| Crystal | Space group | System | Functional | a-axis lattice constant [Å] | Lattice constant c [Å] | D_calc [g/cc] | Average distance from each atom to its closest neighbor [Å] | Distance from oxygen to the closest atom in its first coordination shell [Å] | Maximum first-shell O–neighbour separation r_max [Å] |
|---|---|---|---|---|---|---|---|---|---|
| tetragonal BaSrRu2O6 | P4/mmm, No. 123 | uniaxially strained by -2% along [110] | DFT (PBE) | 3.983 | 8.033 | 6.819 | 2.150 | 1.984 | 2.032 |